Calculated properties

| formula | space group | theory | result |
|---|---|---|---|
| orthorhombic CuKTe$_{2}$Zn | Pnma | HSE06 | computed band gap 1.46 eV |
| hexagonal Cd$_{6}$K$_{2}$Sn$_{3}$ | P-62m | r2SCAN+rVV10 | formation energy -0.15 eV/atom |
| cubic Ce$_{3}$In | Pm-3m | r2SCAN+rVV10 | largest atomic moment 1.26 μB; magnetisation 0.46 T; size of the spin polarisation at Fermi level 65 %; lead of parallel spins over the best other order 35 meV per magnetic atom |
| monoclinic In$_{31}$NiS$_{32}$ | Cm | r2SCAN | formation energy -0.67 eV/atom |